First-principles data

Calculations on the reaction ScCp2Cl(g) + SiH3CH3(g) → ScSi(s) + 29/14 CpH(g) + 9/14 CH4(g) + HCl(g) with CCSD(T) with measured sublimation enthalpies and rev-vdW-DF2's formation energy of the solid yield a reaction enthalpy at 298 K of 2.83 eV.